{"formula": "AgC4N3 (silver tricyanomethanide)", "sg": "Ima2", "case": "Ge substituting for N (GeN) (site 1 of 2), substituted fraction x = 1/12", "xc": "r²SCAN+D3(BJ)", "substitution energy [eV]": 2.95}
{"formula": "Sc4PdAu2Ga", "sg": "R-3m", "case": "neutral Pd-on-Au antisite, 32-atom cell, from the pure elements", "xc": "HSE06", "remark": "doubtful: it includes the strain energy of another functional's geometry", "energy of formation [eV]": -0.51}
{"formula": "half-Heusler NiSbTi", "case": "(110) facet, 6.2 Å thick layer", "xc": "HSE06", "remark": "doubtful: it includes the strain energy of another functional's geometry", "surface energy σ [J/m^2]": 1.30}
{"formula": "AgAu2CuGa4O8", "sg": "C2/m", "xc": "MACE-MPA-0 (machine-learned potential)", "ΔEf [eV atom⁻¹]": -1.34}